DFT-r2SCAN predicts that a Zn atom (bonded to 4 O; 3.94 Å from the defect) at interstitial H (charge +1; as a hydroxyl; nearest metals Zn at 2.2 Å, Ga at 2.4 Å, In at 2.7 Å, Ga at 2.8 Å and In at 2.9 Å) in InGaZnO4 in the amorphous state (remark: such values missed their lab check; a learned potential made the glass) has a ⁶⁷Zn NQCC (C_Q) of -13.1 MHz and an EFG asymmetry parameter η of 0.52.
DFT-r2SCAN gives a Zn atom (bonded to 4 O; 3.36 Å from the defect) at an O vacancy holding two H (charge 0; as two H on metals; the missing O was bonded to 1 In and 3 Zn; nearest metals Zn at 1.9 Å, Zn at 2.1 Å, Zn at 2.2 Å, In at 2.3 Å and Zn at 3.0 Å) in amorphous In-Zn oxide (In:Zn = 1:3) (remark: such values missed their lab check; a learned potential made the glass) a ⁶⁷Zn NQCC (C_Q) of 19.5 MHz and an EFG asymmetry parameter η of 0.68.
HSE06 on r²SCAN geometries predicts that a Zn atom (bonded to 4 O; 3.76 Å from the defect) at interstitial H (charge +1; as a hydroxyl; nearest metals Ga at 2.4 Å, In at 2.7 Å, Ga at 2.8 Å, In at 2.8 Å and In at 2.8 Å) in amorphous phase of In-Ga-Zn-O with 4:2:3 cation stoichiometry (remark: such values missed their lab check; a learned potential made the glass) has a ⁶⁷Zn NQCC (C_Q) of -22.9 MHz.
DFT-r2SCAN gives a Zn atom (bonded to 4 O at 1.94 to 2.16 Å) in amorphous phase of In-Ga-Zn-O with 1:1:2 cation stoichiometry (sample 4, generated by quenching, no defect introduced) (remark: such values missed their lab check; a learned potential made the glass) a ⁶⁷Zn NQCC (C_Q) of 22.0 MHz and an EFG asymmetry parameter η of 0.15.
HSE06 on r²SCAN geometries predicts that a Zn atom (bonded to 4 O; 2.42 Å from the defect) at interstitial H (charge +1; as a hydroxyl; nearest metals Zn at 2.3 Å, Zn at 2.4 Å, Zn at 2.5 Å, Zn at 2.6 Å and In at 2.7 Å) in amorphous phase of In-Ga-Zn-O with 1:1:4 cation stoichiometry (remark: such values missed their lab check; a learned potential made the glass) has a ⁶⁷Zn NQCC (C_Q) of 11.9 MHz.
DFT-r2SCAN gives a Zn atom (bonded to 4 O at 1.90 to 2.00 Å) in amorphous phase of In-Ga-Zn-O with 3:1:2 cation stoichiometry (sample 1, generated by quenching, no defect introduced) (remark: such values missed their lab check; a learned potential made the glass) a ⁶⁷Zn NQCC (C_Q) of -20.2 MHz and an EFG asymmetry parameter η of 0.87.
LAK on r²SCAN geometries gives a Zn atom (bonded to 4 O; 3.51 Å from the defect) at interstitial H (charge +1; as a hydroxyl; nearest metals Ga at 2.5 Å, Ga at 2.6 Å, In at 2.9 Å, In at 3.3 Å and Zn at 3.5 Å) in amorphous phase of In-Ga-Zn-O with 1:3:2 cation stoichiometry (remark: such values missed their lab check; a learned potential made the glass) a ⁶⁷Zn NQCC (C_Q) of 35.0 MHz.
HSE06 on r²SCAN geometries gives a Zn atom (bonded to 4 O at 1.92 to 1.99 Å) in amorphous In-Ga-Zn oxide (In:Ga:Zn = 1:3:6) (defect-free, quenched sample 1) (remark: such values missed their lab check; a learned potential made the glass) a ⁶⁷Zn NQCC (C_Q) of 25.5 MHz.
LAK on r²SCAN geometries predicts that a Zn atom (bonded to 4 O; 3.16 Å from the defect) at an O vacancy holding two H (charge 0; as two H on metals; the missing O was bonded to 3 In; nearest metals In at 2.0 Å, In at 2.4 Å, In at 2.5 Å, In at 2.6 Å and In at 3.1 Å) in amorphous In-Ga-Zn oxide (In:Ga:Zn = 5:1:6) (remark: such values missed their lab check; a learned potential made the glass; includes a lasting rearrangement of the glass) has a ⁶⁷Zn NQCC (C_Q) of -11.0 MHz.
DFT-r2SCAN predicts that a Zn atom (bonded to 4 O at 1.88 to 2.02 Å) in amorphous phase of In-Ga-Zn-O with 2:1:1 cation stoichiometry (sample 5, generated by quenching, no defect introduced) (remark: such values missed their lab check; a learned potential made the glass) has a ⁶⁷Zn NQCC (C_Q) of 15.8 MHz and an EFG asymmetry parameter η of 0.61.
LAK on r²SCAN geometries predicts that a Zn atom (bonded to 4 O; 3.46 Å from the defect) at interstitial H (charge -1; as H on metal; nearest metals Zn at 1.6 Å, Zn at 2.7 Å, Zn at 2.8 Å, Zn at 3.0 Å and Zn at 3.2 Å) in amorphous Ga-Zn-O with Ga:Zn = 1:5 (remark: such values missed their lab check; a learned potential made the glass; usually not the lowest form at this charge; includes a lasting rearrangement of the glass; the sign means little, as η is near 1) has a ⁶⁷Zn NQCC (C_Q) of 17.8 MHz.
HSE06 on r²SCAN geometries gives a Zn atom (bonded to 4 O; 3.85 Å from the defect) at an O vacancy holding one H (charge +1; as H on metal; the missing O was bonded to 1 In and 3 Zn; nearest metals Zn at 1.6 Å, Zn at 2.3 Å, In at 2.3 Å, Zn at 2.9 Å and Zn at 3.6 Å) in amorphous In-Zn-O with In:Zn = 1:2 (remark: such values missed their lab check; a learned potential made the glass; includes a lasting rearrangement of the glass; the sign means little, as η is near 1) a ⁶⁷Zn NQCC (C_Q) of -18.5 MHz.